Computed values

At the r²SCAN+rVV10 level, Hf0.5Zr0.5O2 in the tetragonal P42/nmc structure with Yb replacing 12.5% of the cations, charge-balanced by vacancies on 3.12% of the O sites (stress-free, one quasi-random Hf14Zr14Yb4O62 cell) (remark: the tetragonal cell is distorted, and is tetragonal only on average) shows a mean Born effective charge of Yb of 3.94 e, a mean Born effective charge of Hf of 5.26 e, a mean Born effective charge of Zr of 5.34 e and a mean Born effective charge of O of -2.65 e. At the HSE06 level, Si-doped polar orthorhombic (Pca2_1) HfO2 with Si on 6.25% of the cation sites and uncompensated vacancies on 3.12% of the O sites (stress-free, one quasi-random Hf30Si2O62 cell, single domain, axis 1 the long one and 3 along the polarization as counted from fluorite) (remark: not checked against measurements) shows a piezoelectric constant d33 of -3.2 pm/V, a piezoelectric constant d31 of -3.9 pm/V, a piezoelectric constant d32 of 0.0 pm/V, a piezoelectric constant d15 of -4.8 pm/V, a piezoelectric constant d24 of 8.8 pm/V and a piezoelectric constant d33,f of a clamped film (along c) of -4.10 pm/V. At the PBEsol ΔSCF on r²SCAN+rVV10 geometries level, an I atom (bonded to Al of the surface) of reacted HI (split into I (on Al) and H (on O)) on pristine (0001) facet of α-phase Al2O3 (coverage 0.73 per nm²) (remark: its lab check passed, but had no case like this; other products may be lower) shows a core-level I 3d5/2 binding energy (from the vacuum level of the adsorbate-free surface, calibrated to one measured line) of 624.40 eV. According to PBEsol + transition-state theory with r²SCAN vibrations, Al3Zr4 [P6/mmm] (0.2 at.% excess Al) (remark: the same calculation in r2SCAN missed its lab check on diffusion in compounds; leaves out a mechanism that could be faster; a lower path may exist) has a Arrhenius activation energy at 300 °C of the net-transport (not tracer) diffusivity of whole formula units (in the basal plane) of 4.44 eV, a log10 of the net-transport (not tracer) diffusivity of whole formula units in cm²/s at 100 °C (in the basal plane) of -61.7, a log10 of the net-transport (not tracer) diffusivity of whole formula units in cm²/s at 300 °C (in the basal plane) of -40.7 and a log10 of the net-transport (not tracer) diffusivity of whole formula units in cm²/s at 400 °C (in the basal plane) of -34.9. At the r²SCAN+rVV10//rev-vdW-DF2 level, H-covered Ru(10-11) surface (atomic H adlayer) (0.93 nm² cell) shows a mean formation energy per adsorbate (1.1 per nm², against H2(g)) of -0.80 eV, a mean formation energy per adsorbate (4.3 per nm², against H2(g)) of -0.79 eV, a mean formation energy per adsorbate (7.6 per nm², against H2(g)) of -0.75 eV, a mean formation energy per adsorbate (9.7 per nm², against H2(g)) of -0.73 eV, a mean formation energy per adsorbate (11.9 per nm², against H2(g)) of -0.72 eV and a mean formation energy per adsorbate (15.1 per nm², against H2(g)) of -0.69 eV. At the TASK on r²SCAN geometries level, P63mc 4H-SiC with 2.78% As occupancy of the Si sublattice (1.3×10²¹ cm⁻³) (periodic array of neutral dopants, site beside 4 C (quasi-cubic), at the undoped r2SCAN lattice, site symmetry 3m, no spin-orbit coupling) (remark: not checked against measurements; another form is close in energy, and other methods may prefer it) shows a Fermi level above the conduction band edge (undoped host with as many electrons in rigid bands) of 0.431 eV and a density of states at the Fermi level (undoped host with as many electrons in rigid bands) of 7.2e+21 per eV per cm³. According to CCSD(T)//ωB97X-D3(BJ), the gas-phase dissociative electron attachment e⁻ + Si(vinyl)Cl → SiCl + C2H3⁻ (remark: not checked against measurements) has a thermochemical threshold energy at 0 K of 2.92 eV. At the r²SCAN+rVV10 level, one CO2 molecule in a-SiC:H with 42 at.% H (modeled as Si40C44H60) (at one cell's bottleneck, centred 1.55 Å from the nearest atom of the undisturbed glass, closest contact O to H 1.92 Å, at the transition state) (remark: the glass is a bond-switching model; for the intact gas, which may also react with the glass) shows a harmonic wavenumber of the guest with the glass held still (7th highest mode) of 170 cm-1 and a harmonic wavenumber of the guest with the glass held still (8th highest mode) of 90 cm-1.